Calculations on thallium gallium fluoride (TlGaF4) in P4/mmm with PET-MAD-S 1.6 (machine-learned potential) yield a G_VRH of 21.20 GPa, an isotropic Young's modulus in the Voigt–Reuss–Hill (VRH) scheme of 57.24 GPa, a C11 of 164.0 GPa, a C12 of 23.71 GPa, a C13 of 27.26 GPa and a C33 of 100.1 GPa.
With PET-OMat-S (machine-learned potential), we obtain for Bi3In2SbTe2 in P1 a G_VRH of 12.57 GPa, an isotropic Young's modulus in the Voigt–Reuss–Hill (VRH) scheme of 31.50 GPa, a highest zone-center phonon frequency of the computed cell of 141.7 cm^-1, a mixing enthalpy with respect to P-1 InSb2Te and P-1 InBi2Te of -2.243 meV atom⁻¹, a VRH Poisson's ratio of 0.253 and a speed of sound (longitudinal, polycrystalline) of 2.254 km/s.
Calculations on ordered LiGeAs0.25P0.75 in R3m with PET-OMat-S (machine-learned potential) yield a G_VRH of 29.65 GPa, an isotropic Young's modulus in the Voigt–Reuss–Hill (VRH) scheme of 69.92 GPa, a C11 of 103.4 GPa, a C12 of 18.40 GPa, a C13 of 14.66 GPa and a C33 of 47.39 GPa.
Calculations on Cd7Se5Te2 in R3m with PET-OMat-S+D3(BJ) (machine-learned potential) yield a G_VRH of 12.90 GPa, an isotropic Young's modulus in the Voigt–Reuss–Hill (VRH) scheme of 35.42 GPa, a C11 of 68.33 GPa, a C12 of 37.28 GPa, a C13 of 33.49 GPa and a C33 of 73.17 GPa.